* CsRa₂I₅ [Immm]: r2SCAN+rVV10 shifted to the HSE06 gap refractive index at 589 nm (along a) 1.90, refractive index at 589 nm (along b) 1.93, refractive index at 589 nm (along c) 1.94
* BaAl₄O₇ [Pnma]: r2SCAN shifted to the HSE06 gap refractive index at 589 nm (along a) 1.66, refractive index at 589 nm (along b) 1.65, refractive index at 589 nm (along c) 1.65
* PdTeIBr [P-1]: r2SCAN+rVV10 shifted to the HSE06 gap refractive index at 589 nm (at 19° from a) 4.11, refractive index at 589 nm (at 28° from c) 4.41, refractive index at 589 nm (at 51° from b) 4.93
* FrAsBrF3 [C2/m]: r2SCAN shifted to the HSE06 gap refractive index at 589 nm (along a) 1.66, refractive index at 589 nm (along b) 1.79, refractive index at 589 nm (perpendicular to the ab plane) 1.81
* C₈H₈N₂Na₂O₁₄U [P-1]: r2SCAN+U shifted to the HSE06 gap refractive index at 589 nm (at 42° from b) 1.58, refractive index at 589 nm (at 45° from a) 1.83, refractive index at 589 nm (at 35° from c) 1.88
* KTeF5 [Pbcm]: r2SCAN shifted to the HSE06 gap refractive index at 589 nm (along a) 1.50, refractive index at 589 nm (along b) 1.50, refractive index at 589 nm (along c) 1.56
* C₁₈H₃₄MnN₄O₁₄ [P-1]: r2SCAN+rVV10 shifted to the HSE06 gap refractive index at 589 nm (at 18° from a) 1.48, refractive index at 589 nm (at 16° from c) 1.64, refractive index at 589 nm (at 12° from b) 1.75
* LiCuF₂ [R-3m]: r2SCAN shifted to the HSE06 gap refractive index at 589 nm (across c) 2.02, refractive index at 589 nm (along c) 1.65
* KLaPo2 [R-3m]: r2SCAN shifted to the HSE06 gap with spin–orbit coupling refractive index at 589 nm (across c) 3.87, refractive index at 589 nm (along c) 3.08
* Cs2VOF4·H2O [C2/c]: r2SCAN+U shifted to the HSE06 gap refractive index at 589 nm (at 40° from a) 1.53, refractive index at 589 nm (at 43° from c) 1.55, refractive index at 589 nm (along b) 1.66
* MgP₈N₁₄ [Cmcm]: r2SCAN shifted to the HSE06 gap refractive index at 589 nm (along a) 2.02, refractive index at 589 nm (along b) 2.01, refractive index at 589 nm (along c) 2.02
* K₂IF [P4/nmm]: r2SCAN+rVV10 shifted to the HSE06 gap refractive index at 589 nm (across c) 1.68, refractive index at 589 nm (along c) 1.66
* 2H-AgGaO2 [P63/mmc]: r2SCAN shifted to the HSE06 gap refractive index at 589 nm (across c) 2.35, refractive index at 589 nm (along c) 2.23
* Cs₂(N₃)I [P4/mbm]: r2SCAN shifted to the HSE06 gap with spin–orbit coupling refractive index at 589 nm (across c) 1.88, refractive index at 589 nm (along c) 1.70
* MgPt₃(SO₄)₆ [R3]: r2SCAN shifted to the HSE06 gap refractive index at 589 nm (across c) 2.25, refractive index at 589 nm (along c) 2.31
* CaMg(HAsO4)2·2H2O [P-1]: r2SCAN+rVV10 shifted to the HSE06 gap refractive index at 589 nm (at 35° from a) 1.62, refractive index at 589 nm (at 11° from c) 1.63, refractive index at 589 nm (at 44° from b) 1.64